Calculated properties

crystal & symmetry & system & theory & remark & result \\
\hline
monoclinic ZrO$_{2}$ & - & complex of C on the O site and Hf on the Zr site (C$_\text{O}$–Hf$_\text{Zr}$), defect charge -1, S = 1/2, O position (4 × Zr, d$_{avg}$ = 2.21 Å), ~C1 point symmetry & DD-PBE0 on HSE06 geometries & this charge is never the stable one & net spin on all the C atoms 0.69 electrons; net spin on all the Hf atoms 0.00 electrons; net spin on all the O atoms 0.18 electrons; net spin on all the Zr atoms 0.13 electrons \\
gaseous BMe3(SMe2) & - & name: (dimethyl sulfide)trimethylboron & binary-encounter-Bethe (BEB) theory on G0W0 levels//ωB97X-D3(BJ) & not checked against measurements & total electron-impact ionization cross section at 10 eV 0.0392 Å²; total electron-impact ionization cross section at 12 eV 0.913 Å²; total electron-impact ionization cross section at 15 eV 3.36 Å²; total electron-impact ionization cross section at 20 eV 8.74 Å²; total electron-impact ionization cross section at 30 eV 16.3 Å²; total electron-impact ionization cross section at 50 eV 21.9 Å² \\
MoS$_{2}$ monolayer & - & one impact of a neutral 25 eV Cl atom, normal incidence, impact parameters 1.44 Å and 1.89 Å to two topmost S atoms, T = 0 K, at maximum force on the projectile & RPBE on r²SCAN geometries & not checked against measurements; one trajectory, not a mean & potential energy (relative to the slab at rest and the projectile far away) 10.25 eV \\
4H-SiC & - & complex of B on the C site and a H interstitial (B$_\text{C}$–H$_\text{i}$), C_k site, net magnetic moment 1 μB when the charge is -1 and 0 μB when it is -2 & HISS & one charge is never the lowest (negative U); the pair isn't bound at some charges; one vibration describes it poorly; such barriers missed their lab check, and real ones can be far lower & classical capture barrier from the configuration-coordinate curves (electron capture at charge -1) 0.12 eV \\
Sc at the Σ5(001) twist GB in fcc Cu & - & segregant areal density 1.56 nm^-2 & DFT (PBEsol) & the same calculation in r2SCAN missed its lab check & segregation energy from its most stable site in bulk Cu (negative if bound) (most stable site) -0.63 eV \\
N on Si's site with added H near the interface of Si3N4 on Si(001) & - & 9.0 Å into the Si from interface 2 & hybrid DFT (HSE06) & one site in one model; shallow levels aren't counted; the passivant doesn't stay bonded at the defect & stable charge across the gap of Si 0.00 e \\
Hf1 O2 & Pca2$_{1}$, orthorhombic & Sr on the Hf site (Sr$_\text{Hf}$), charge -1, spin 1/2, about C1 symmetry, nucleus: Hf with 7 O at 2.01 to 2.32 Å, 2.08 Å from the atom with the most spin & PBEsol on HSE06 geometries & this charge is never the stable one; the electron may be partly the host's own & net spin on the atom (in its Voronoi cell) -0.007 electrons \\
HfSiO4 & I41/amd & Ti on Hf's site next to a vacancy of O, in its lowest form at each charge & hybrid DFT (HSE06) & not checked against measurements & change in formation energy at a hydrostatic volume change of -1.5% (charge +2, Fermi level at the valence band top) -78 meV; change in formation energy at a hydrostatic volume change of +1.5% (charge +2, Fermi level at the valence band top) 59 meV; change in formation energy at -2% biaxial strain in the (001) plane (charge +2, Fermi level at the valence band top) -175 meV; change in formation energy at +2% biaxial strain in the (001) plane (charge +2, Fermi level at the valence band top) 66 meV; change in formation energy at -1% strain under uniaxial stress along [100] in the most favourable orientation (charge +2, Fermi level at the valence band top) -142 meV; change in formation energy at +1% strain under uniaxial stress along [100] in the most favourable orientation (charge +2, Fermi level at the valence band top) -92 meV \\
a C dangling bond (backed by three Si) near the interface of Al2O3 on 4H-SiC(0001) & - & 0.9 Å into the 4H-SiC from interface 2, the C face, (000-1), of 4H-SiC against Al2O3, total charge +1, reaction: among the atoms of C-H + H on an anion, a step that breaks C-H, C-Al, O-Al and O-H and forms C-H, C-H, O-Al, Al-O, O-Al, Al-H and Al-O & HISS & one path at one site in one model; not checked against measurements & energy of the initial state relative to the neutral dangling bond alone, H2 in the gas and a hole at the valence edge of 4H-SiC -3.99 eV; energy of the final state relative to the neutral dangling bond alone, H2 in the gas and a hole at the valence edge of 4H-SiC -2.99 eV \\
amorphous Ga-Zn oxide (Ga:Zn = 1:1) & - & Ga atom (neighbours O at 1.86, 1.87, 1.88, 2.09 and 2.15 Å; nearest metal Zn at 2.90 Å; 2.61 Å from the defect) at interstitial H (charge +1; as a hydroxyl; nearest metals Ga at 2.4 Å, Zn at 2.6 Å, Zn at 2.6 Å, Ga at 2.6 Å and Zn at 2.7 Å) & DFT (r2SCAN) & such values missed their lab check; a learned potential made the glass & quadrupole coupling C_Q of ⁷¹Ga 19.9 MHz; field-gradient asymmetry η 0.14 \\
amorphous In-Ga-O with In:Ga = 2:1 & - & In atom (bonded to 6 O at 2.06 to 2.37 Å) (the higher in coupling of 2 such), defect-free quenched configuration #4 & DFT (r2SCAN) & such values missed their lab check, which had only other elements; a learned potential made the glass & quadrupole coupling C_Q of ¹¹⁵In 308 MHz; field-gradient asymmetry η 0.81 \\
polar Pca2₁ phase of Hf$_{0.75}$Zr$_{0.25}$O$_{2}$ with 3.12 cat.% Ti & - & zero stress, single Hf$_{23}$Zr$_{8}$TiO$_{64}$ SQS, lowest-energy unconstrained switching path found, 32 f.u. reversed & HSE06 on r²SCAN+rVV10 geometries & not checked against measurements & switching barrier 68.3 meV per formula unit \\